## ScAlO3 (R32)
rigid-ion Morse (force field) results
relative energy E_rel (reference: R3 structure): 10.18 meV atom⁻¹